DFT results

r²SCAN+U gives NiSeO4 (space group Cmcm, orthorhombic) a K0 of 83 GPa.